Simulation summary

We ran r2SCAN on CaMg14ZnO16 [P4/mmm] and found that its enthalpy of formation is -2.9 eV atom⁻¹.
We ran r2SCAN+rVV10 on K2Pb2Se2S [C2/m] and found that its VB1–VB2 splitting is 0.73 eV.